First-principles data

Within DFT-PBEsol, Ce₃In [Pm3̄m] is found to have a net moment of 0.51 μB/atom.

Within DFT-HSE06, half-Heusler titanium nickel tin is found to have a theoretical smallest direct gap of 1.595 eV.

A sheet of LiF2 (on the lattice of AgF2) was studied in BLYP, where its work function equals 7.42 eV.

Cd2STe [P-4m2] was studied in DFT-PBE, where its theoretical smallest direct gap equals 0.471 eV.

Within DFT-r2SCAN, filled skutterudite NaFe₄Sb₁₂ is found to have a lattice constant a of 9.185 Å, a density of 7.319 g/cm³ and a mean distance to the nearest neighbour of 2.619 Å. When NaFe4Sb12 (Im-3) is measured, a = 9.176 Å (skutterudite).

Within PET-OMAD-S (machine-learned potential), Ca₂CdGeO₅ [Pmm2] ([100]–[001] shear strain: +1.5%) is found to have an energy relative to the unstrained cell of 0.132 meV/atom and a shear stress of 0.111 GPa.

tin disulfide (SnS₂) [I4/m] (+1.5% [001] uniaxial strain) was studied in GLLB-SC, where its hole mass (harmonic mean over directions) equals 0.884 m_e.

Within r2SCAN+rVV10, ZrTa2Fe [P4/mmm] is found to have a net moment of 0.22 μB/atom.